According to hybrid DFT (HSE06), substitutional beryllium on the gallium site complexed with substitutional aluminum on the gallium site in β-Ga2O3 (charge +1, spin 1, on the Ga site with 4 O at a mean 1.84 Å and the Ga site with 6 O at a mean 2.00 Å, about C1 symmetry, nucleus: Be with 4 O at 1.59 to 1.80 Å, part of the defect, 1.8 Å from the atom with the most spin) has a principal ⁹Be hyperfine value (smallest in size) of 2.18 MHz, a principal ⁹Be hyperfine value (middle in size) of 2.69 MHz and a principal ⁹Be hyperfine value (largest in size) of 4.31 MHz.

At the hybrid DFT (HSE06) level, Be on Si's site next to Mg on Si's site in 4H-SiC [P63mc] (4H polytype, charge -1, spin 1/2, on the hexagonal site of Si and the hexagonal site of Si, about C1 symmetry, nucleus: Be with 3 C at 1.78 to 1.82 Å, part of the defect, 3.61 Å from the atom with the most spin) (remark: may be spin-contaminated) shows a principal ⁹Be hyperfine value (smallest in size) of -0.88 MHz, a principal ⁹Be hyperfine value (middle in size) of 1.13 MHz and a principal ⁹Be hyperfine value (largest in size) of -2.07 MHz.